Compound, Symmetry, Case, Method, Remark, Result
the gas-phase silylation BBr3 + SiH4 → BBr2SiH3 + HBr, -, -, ωB97X-D3(BJ), -, "activation entropy at 298 K and 1 bar (from separated reactants, singlet path) -129.8 J/(mol K); zero-point contribution to the activation enthalpy (from separated reactants, singlet path) -0.9 kJ/mol"
monoclinic IGZO, P2/m, "Sn-for-In substitution adjacent to an O-site vacancy, cation-ordered cell, In site with 6 O neighbours (mean In–O 2.19 Å), O site with 1 Ga + 3 In neighbours (mean 2.15 Å), total moment 0 μB at q = +3 and 1 μB at q = +2, metastable configuration at q = +2", HSE06 + one-dimensional multiphonon theory, "one charge is never the lowest (negative U); the pair isn't bound at some charges; one vibration describes it poorly; from an extrapolated curve; near or past the s-wave limit, so it only shows fast capture; such values missed their lab check badly, and real capture can be far faster", direct multiphonon capture cross-section at 300 K (electron capture at charge +3) 4.1e-12 cm²; direct multiphonon capture cross-section at 150 K (electron capture at charge +3) 3.9e-12 cm²; direct multiphonon capture cross-section at 450 K (electron capture at charge +3) 4e-12 cm²; direct multiphonon capture coefficient at 300 K (electron capture at charge +3) 9.7e-05 cm³/s; activation energy of the capture cross-section near 300 K (electron capture at charge +3) 0.00 eV
CH4(a) → CH3(a) + H(a) on the Mo(110) facet, -, -, optB88-vdW//rev-vdW-DF2, the same calculation in rev-vdW-DF2 missed its lab check, activation barrier from the adsorbed reactant 0.80 eV; energy of the transition state relative to the gas-phase reactant 0.65 eV
CH2NH on Si-terminated hexagonal MoSi2(10-11), -, -, detailed balance with unit sticking on rev-vdW-DF2, this method missed its lab check on binding energies, log10 of the desorption rate constant in s⁻¹ (200 °C) -3.6; log10 of the desorption rate constant in s⁻¹ (300 °C) 0.1; log10 of the desorption rate constant in s⁻¹ (400 °C) 2.8
amorphous In-Ga-Zn-O (In:Ga:Zn = 4:1:1), -, "O atom (bonded to 4 In; 2.96 Å from the defect) at an O vacancy holding one H (charge +1; as H on metal; the missing O was bonded to 3 In and 1 Zn; nearest metals Zn at 1.9 Å, In at 2.1 Å, In at 2.2 Å, In at 2.4 Å and In at 3.6 Å)", LAK on r2SCAN geometries, such values missed their lab check; a learned potential made the glass, quadrupole coupling C_Q of ¹⁷O 1.80 MHz
the gas-phase dissociative ionization e⁻ + Ag(C2H4) → Ag + C2H4⁺ + 2 e⁻, -, -, PBE0-D3(BJ)//ωB97X-D3(BJ), not checked against measurements, thermochemical threshold energy at 0 K 10.31 eV
gamma2′-CdAu, -, "single-crystalline, specularity parameter p = 0, average over crystal orientations", r2SCAN + a Boltzmann size-effect model, not checked against measurements; its bulk resistivity comes from a calculation that missed its lab check, thin-film resistivity at 295 K (5 nm thick) 16.4 μΩ cm; thin-film resistivity at 295 K (10 nm thick) 12.2 μΩ cm; thin-film resistivity at 295 K (20 nm thick) 9.91 μΩ cm; thin-film resistivity at 295 K (50 nm thick) 8.54 μΩ cm
gas-phase dissociation BH2Ph → BH2 + Ph, -, -, CCSD(T)//ωB97X-D3(BJ), not checked against measurements, bond dissociation energy at 0 K 5.13 eV